DFT results

Os on Mo's site in free-standing monolayer 2H-MoTe2
functional: HSE06
remark: such sites, shapes and spins missed their lab check
total magnetic moment (spin only) in charge state +2: 0.0 μ_B
shortest Os–Te interatomic distance at charge +2: 2.67 Å
atomic charge of Os by Bader partitioning, total charge +2: -0.34 e
total magnetic moment (spin only) in charge state +1: 1 μ_B
shortest Os–Te interatomic distance at charge +1: 2.61 Å
atomic charge of Os by Bader partitioning, total charge +1: -0.31 e

ScSi in Cmcm, interstitial Sc
functional: r2SCAN
remark: another form has nearly the same energy
relaxation volume in a 192-site supercell: 21.1 Å³
shortest defect–Sc distance: 2.45 Å
net atomic charge of the Sc defect atom from Bader analysis: 0.77 e